DFT results

Formula & Case & Functional & Remark & Result \\
\hline
ZnEt2 adsorbed on bare β-Ga2O3(010) & intact molecule, surface coverage 0.73 nm^-2 & ωB97M-V//r2SCAN+rVV10 & not checked against measurements; the surface is metastable, as it has a lower form; at best metastable, as a reacted form is lower in r2SCAN+rVV10 & adsorption energy (negative if bound) -2.37 eV \\
SiMe3Cl adsorbed on amorphous Si3N4 with 4.3 NH2 and 4.3 NH per nm² & coverage 0.86 per nm², intact & RPBE-D3//r2SCAN+rVV10 & not checked against measurements; one small patch, and a learned potential made the glass; the surface is metastable, as it has a lower form & adsorption energy (negative if bound) -0.57 eV \\
adsorbed HfCl₄ on a fluorinated monoclinic ZrO₂ (1̄11) surface carrying 18.0 F atoms per nm² & intact molecule, surface coverage 0.75 nm^-2 & RPBE-D3//r2SCAN+rVV10 & not checked against measurements; the surface is metastable, as it has a lower form; a bond of the surface opens & adsorption energy (negative if bound) -0.20 eV \\
adsorbed CH₄ on bare Cu(111) & intact molecule, surface coverage 1.14 nm^-2 & rev-vdW-DF2 & the same calculation in r2SCAN+rVV10 missed its lab check & adsorption energy (negative if bound) -0.12 eV \\
Al(CH3CH(CH2)CH3)2I adsorbed on Al-terminated Al3Ti(110) & - & r2SCAN+rVV10//rev-vdW-DF2 & the same calculation in rev-vdW-DF2 missed its lab check; some starts fell apart, so it may be short-lived & adsorption energy (negative if bound) -1.59 eV; formation energy (against Al(s), CH4(g), HI(g) and H2(g)) 3.12 eV \\
MoO₂Cl₂ at the mono-H-terminated Si(111) surface, one H per topmost Si & intact molecule, surface coverage 0.87 nm^-2 & ωB97M-V//r2SCAN+rVV10 & not checked against measurements; at best metastable, as a reacted form is lower in r2SCAN+rVV10 & adsorption energy (negative if bound) -0.35 eV \\
AlH₃ adsorbed on the Rh(111) surface & - & r2SCAN+rVV10//rev-vdW-DF2 & the same calculation in rev-vdW-DF2 missed its lab check; the slab's lower magnetic state isn't used & adsorption energy (negative if bound) -4.24 eV; formation energy (against Al(s) and H2(g)) -2.69 eV \\
atomic H adsorbed on amorphous Si2N2O with 1.7 NH2, 3.4 OH and 3.4 NH per nm² & θ = 0.85 nm⁻² & rev-vdW-DF2//r2SCAN+rVV10 & not checked against measurements; one small patch, and a learned potential made the glass; the surface is metastable, as it has a lower form & adsorption energy (negative if bound) -0.19 eV; adsorption energy (against half a free H2 molecule) 2.24 eV \\
acetone adsorbed on 4H-SiC(0001), with one OH on each top Si atom & coverage 1.02 per nm², intact & HSE06-D3//r2SCAN+rVV10 & not checked against measurements; an idealized termination & adsorption energy (negative if bound) -0.40 eV \\
ZrCl₄ on the clean rutile TiO₂(110) surface & intact molecule, surface coverage 0.87 nm^-2 & rev-vdW-DF2//r2SCAN+rVV10 & not checked against measurements; depends on the slab's thickness; at best metastable, as a reacted form is lower in r2SCAN+rVV10 & adsorption energy (negative if bound) -1.86 eV \\
MeSH adsorbed on amorphous SiO2 with 4.1 Si-CH3 per nm² & intact molecule, surface coverage 0.69 nm^-2 & rev-vdW-DF2//r2SCAN+rVV10 & not checked against measurements; one small patch, and a learned potential made the glass & adsorption energy (negative if bound) -0.43 eV \\
NH₃ adsorbed on C49 TiSi₂(021) with Si termination (a < c < b setting) & - & optB88-vdW//rev-vdW-DF2 & the same calculation in rev-vdW-DF2 missed its lab check & adsorption energy (negative if bound) -0.75 eV \\
CH3NCH2 adsorbed on Mo(110) & - & r2SCAN+rVV10//rev-vdW-DF2 & the same calculation in rev-vdW-DF2 missed its lab check & adsorption energy (negative if bound) -2.92 eV; formation energy (against CH4(g), NH3(g) and H2(g)) 0.57 eV \\
Si₂H₆/AlN(0001) with NH₂ and NH₃ on the top-layer Al atoms in a 3:1 ratio & intact molecule, surface coverage 1.00 nm^-2 & ωB97M-V//r2SCAN+rVV10 & not checked against measurements; the slab has an unscreened polarization field & adsorption energy (negative if bound) -0.38 eV \\
Br/α-Al₂O₃(0001) (bare surface) & θ = 0.73 nm⁻² & ωB97M-V//r2SCAN+rVV10 & not checked against measurements & adsorption energy (negative if bound) -0.53 eV; adsorption energy (against half a free Br2 molecule) 0.49 eV \\
hexafluorobutadiene adsorbed on fluorinated wurtzite ZnO(10-10), with 11.9 F per nm² & intact molecule, surface coverage 0.75 nm^-2 & rev-vdW-DF2//r2SCAN+rVV10 & not checked against measurements; the surface is metastable, as it has a lower form; a bond of the surface opens & adsorption energy (negative if bound) -0.43 eV \\
chd adsorbed on Ru(0001) precovered with 1.9 C6H6 per nm² & 1.59 nm² cell, chd: 1,3-cyclohexadiene & r2SCAN+rVV10//rev-vdW-DF2 & the same calculation in rev-vdW-DF2 missed its lab check on clean surfaces & adsorption energy (negative if bound) -2.04 eV \\
hydroxylated bixbyite In₂O₃(111) (3.4 bridging OH per nm²) with adsorbed ZnCl₂ & intact molecule, surface coverage 0.56 nm^-2 & r2SCAN+rVV10 & not checked against measurements; a bond of the surface opens & adsorption energy (negative if bound) -2.48 eV \\
C₂H₄ on the 0.25 ML fcc-O (2×2) precovered Ir(111) surface & intact molecule, surface coverage 0.98 nm^-2 & r2SCAN+rVV10 & not checked against measurements & adsorption energy (negative if bound) -1.42 eV \\
SF₆ adsorbed on hydroxylated monoclinic HfO₂(1̄11), with 2.3 terminal OH, 2.3 bridging OH and 2.3 H₂O per nm² & intact molecule, surface coverage 0.76 nm^-2 & HSE06-D3//r2SCAN+rVV10 & not checked against measurements & adsorption energy (negative if bound) -0.33 eV \\
Si₂H₆ adsorbed on the silicon-terminated (112) face of tetragonal MoSi₂ already covered with 12.1 oxygen atoms per square nanometer & in-plane cell area 1.24 nm² & r2SCAN+rVV10//rev-vdW-DF2 & the same calculation in rev-vdW-DF2 missed its lab check on clean surfaces; the surface itself rearranges; the layer has a lower arrangement that the search missed; may include a further rebuilding of the surface & adsorption energy (negative if bound) -0.62 eV \\
AlEt3 adsorbed on a free monolayer of MoS2, with one top S in 16 missing & intact molecule, surface coverage 0.72 nm^-2 & rev-vdW-DF2//r2SCAN+rVV10 & not checked against measurements; counts from the monomer, though the vapour can be largely dimers & adsorption energy (negative if bound) -0.79 eV \\
AlMe2Cl adsorbed on GaN(0001), with OH on three in four of the top Ga atoms and H2O on the rest & coverage 0.95 per nm², intact & rev-vdW-DF2//r2SCAN+rVV10 & not checked against measurements; the slab has an unscreened polarization field; counts from the monomer, though the vapour can be largely dimers; the surface is metastable, as it has a lower form & adsorption energy (negative if bound) -1.49 eV \\
PH3 adsorbed on bare Cu2O(111) & coverage 0.81 per nm², intact & ωB97M-V//r2SCAN+rVV10 & not checked against measurements; distant slab atoms move, so it may depend on the cell's size; the surface is metastable, as it has a lower form & adsorption energy (negative if bound) -1.64 eV \\
H adatom on a bare Re(0001) slab & θ = 0.95 nm⁻² & RPBE & the same calculation in r2SCAN+rVV10 missed its lab check & adsorption energy (negative if bound) -2.93 eV; adsorption energy (against half a free H2 molecule) -0.64 eV \\
SiHCl₃ on am-InGaZnO₄ with a surface OH concentration of 6.9×10¹⁴ cm⁻² & intact molecule, surface coverage 0.86 nm^-2 & RPBE-D3//r2SCAN+rVV10 & not checked against measurements; one small patch, and a learned potential made the glass; the surface is metastable, as it has a lower form; at best metastable, as a reacted form is lower in r2SCAN+rVV10; a bond of the surface opens & adsorption energy (negative if bound) -0.88 eV \\
cyclo[CH₂CH₂CH₂CH₂CHCH] on Si-terminated tetragonal WSi₂(112) & - & optB88-vdW//rev-vdW-DF2 & the same calculation in rev-vdW-DF2 missed its lab check & adsorption energy (negative if bound) -1.37 eV; formation energy (against CH4(g) and H2(g)) 3.84 eV \\
MeOH adsorbed on fluorinated rutile SnO2(110), with 4.7 terminal F and 4.7 bridging F per nm² & intact molecule, surface coverage 0.78 nm^-2 & r2SCAN+rVV10 & not checked against measurements; depends on the slab's thickness & adsorption energy (negative if bound) -0.87 eV \\
tBuOH adsorbed on bare TiN(100) & intact molecule, surface coverage 0.86 nm^-2 & r2SCAN+rVV10 in VASP & this method missed its lab check & adsorption energy (negative if bound) -0.98 eV \\
iPrOH adsorbed on Si0.5Ge0.5(100)-(2×1), with one Cl on each dimer atom & intact molecule, surface coverage 0.82 nm^-2 & r2SCAN+rVV10 & not checked against measurements; one random arrangement of the alloy & adsorption energy (negative if bound) -0.32 eV \\
atomic fluorine on the bare IrO₂(110) surface & θ = 0.83 nm⁻² & vdW-DF2 & the same calculation in r2SCAN+rVV10 missed its lab check; the thin slab distorts & adsorption energy (negative if bound) -3.97 eV; adsorption energy (against half a free F2 molecule) -3.06 eV \\
atomic Cl adsorbed on Al-terminated θ-CuAl2(001) precovered with 15.7 Al per nm² & in-plane cell area 1.46 nm² & optB88-vdW//rev-vdW-DF2 & the same calculation in rev-vdW-DF2 missed its lab check on clean surfaces; the surface itself rearranges & adsorption energy (negative if bound) -3.88 eV; change in adsorption energy from the clean surface (positive if weaker) 0.06 eV \\